Calculated properties

At the PBE+D3(BJ) level, MgSn5O6 in No. 99 shows a hole effective mass (harmonic mean over directions) of 1.286 m_e.